Computed values

[DFT (PBEsol)] Cs2GeH6 (Fm-3m): wavenumber of the lowest-lying optical phonon at the Brillouin zone centre (negative if imaginary) = 69.74 cm^-1, average ε_∞ = 3.593, directionally averaged long-wavelength refractive index = 1.896, optical anisotropy Δn (n_e − n_o) = 0.000
[DFT (PBE)] ZrHfN2 (P-6m2) (remark: doubtful): mean carrier speed at the Fermi energy = 4.744 10⁵ m/s